AuAg₇La₂Li₆ in Pm
functional: DFT (PBEsol)
average bond length from Ag to its 10 closest atoms: 2.870 angstrom
average bond length from Au to its 10 closest atoms: 2.906 angstrom

Au₃AgHf in Amm2
functional: DFT (r2SCAN)
average bond length from Ag to its 10 closest atoms: 2.898 angstrom